First-principles data

[rev-vdW-DF2//r²SCAN+rVV10] initially clean Ru(0001) after adsorption of 5.3 I atoms per nm², reaction 1/2 I2(g) → I(surface), lateral cell area of 0.76 nm² (remark: r2SCAN+rVV10 missed its lab check): mean reaction energy between zero coverage and this coverage = -2.51 eV, ΔEr averaged over the coverage interval starting at 4.0 nm⁻² and ending at this coverage = -2.54 eV
[r²SCAN+rVV10] initially clean monoclinic WO3(001) with 0.9 HF per nm² adsorbed, reaction HF(g) → HF(surface, split or whole), lateral cell area of 1.08 nm² (remark: not checked against measurements): mean reaction energy between zero coverage and this coverage = -0.87 eV
[RPBE//r²SCAN+rVV10] I adsorbed on clean ZrN(100), coverage 4.8 nm⁻², reaction I(g) → I(surface), lateral cell area of 0.84 nm² (remark: not checked against measurements): mean reaction energy between zero coverage and this coverage = -2.73 eV
[r²SCAN+rVV10] initially bare TiO2-terminated tetragonal SrTiO3(001) surface with 2 Cl in place of each of 2.5 O per nm², reaction O(surface) + Cl2(g) → 2 Cl(surface) + 1/2 O2(g), lateral cell area of 1.21 nm² (remark: not checked against measurements): mean reaction energy between zero coverage and this coverage = -1.34 eV
[HSE06//r²SCAN+rVV10] dimerized Ge(100)-(2×1) surface with one H per dimer atom, after 3.1 O/nm² are adsorbed, reaction H2O(g) → O(surface) + H2(g), lateral cell area of 1.28 nm² (remark: r2SCAN+rVV10 missed its lab check on metals; a rebuilt layer, which a real surface needn't reach): mean reaction energy between zero coverage and this coverage = 0.05 eV
[RPBE//r²SCAN+rVV10] Si(111) slab with I surface coverage of 10.4 atoms per square nanometre, built from the bare (2×2) surface with adatoms and rest atoms, reaction HI(g) → I(surface) + 1/2 H2(g), lateral cell area of 1.53 nm² (remark: r2SCAN+rVV10 missed its lab check on metals; a rebuilt layer, which a real surface needn't reach): mean reaction energy between zero coverage and this coverage = -0.74 eV
[RPBE//r²SCAN+rVV10] initially bare Ag(111), after adsorbing 4.6 H per nm², reaction 1/2 H2(g) → H(surface), 0.86 nm² cell (remark: r2SCAN+rVV10 missed its lab check): mean reaction energy between zero coverage and this coverage = 0.33 eV, ΔEr averaged over the coverage interval starting at 3.5 nm⁻² and ending at this coverage = 0.32 eV
[rev-vdW-DF2//r²SCAN+rVV10] TiSi2(C54)(001), rearranged from the bare surface, at 23.0 adsorbed O per nm², reaction 1/2 O2(g) → O(surface), lateral cell area of 1.57 nm² (remark: not checked against measurements; a rebuilt layer, which a real surface needn't reach): mean reaction energy between zero coverage and this coverage = -4.16 eV, ΔEr averaged over the coverage interval starting at 15.3 nm⁻² and ending at this coverage = -4.23 eV